First-principles data

According to DFT-r2SCAN, the O-site N dopant in amorphous InGaZnO (In/Ga/Zn = 1/1/2) (O site with Ga–O = 1.88 Å and Zn–O = 2.02, 2.07, 2.08 Å before defect formation) (remark: a learned potential made the glass; not checked against measurements, and a related check on crystals missed; one site in one model; may include the glass's own relaxation; includes a lasting rearrangement of the glass) has a (+/-) charge transition level above the VBM of 0.04 eV. At the G0W0@r²SCAN + r²SCAN relaxation energies level, ruthenium substituting for gallium in Al7GaN8 [Cm, No. 8] (atomically ordered alloy) (remark: less sure for a partly filled d or f shell; the host's gap may be too narrow; not converged with the cell's size; not checked against measurements) shows a (2+/+) charge transition level above the VBM of 1.26 eV and a (+/0) charge transition level above the VBM of 3.11 eV. According to DD-RSH-CAM, an interstitial tungsten atom in zinc-blende cadmium sulphide (remark: a lower state may be missing; spin-orbit coupling matters here, and is left out; less sure for a partly filled d or f shell; this method missed its lab check) has a (4+/3+) charge transition level above the VBM of 1.20 eV, a (4+/3+) charge transition level below the CBM of 1.48 eV, a (3+/2+) charge transition level above the VBM of 1.47 eV, a (3+/2+) charge transition level below the CBM of 1.21 eV, a (2+/+) charge transition level above the VBM of 1.97 eV and a (2+/+) charge transition level below the CBM of 0.71 eV. According to DD-RSH-CAM + a hydrogenic model with r²SCAN's band mass, an interstitial hydrogen atom in wurtzite indium nitride (remark: an unsure finite-size correction; this method missed its lab check) has a (+/0) charge transition level above the VBM of 0.68 eV and a (+/0) charge transition level below the CBM of 0.00 eV.